formula; space group; system; theory; density of states within about 0.4 eV of the Fermi energy [states/eV per atom]; spin polarisation in the vicinity of the Fermi level [%]; total magnetization of the cell [μB]; largest single-site spin moment (m_max) [μB]
NpH3; No. 164; neutral V_Np, 48-atom cell; DFT-PBEsol; 0.937; 5.21; 2.435; 2.869